Computed values

Task: estimate the HSE06 result for the (001) CuBiO3 surface (P21/c) (film thickness 16.7 Å).
Answer: calculated band gap 1.85 eV

Task: estimate the r2SCAN result for neutral antisite Au on the Ag sublattice in Au5AgSb (P4/mmm) (calculated in a cell of 28 atoms).
Answer: density of states within about 0.4 eV of the Fermi energy 0.349 states/eV per atom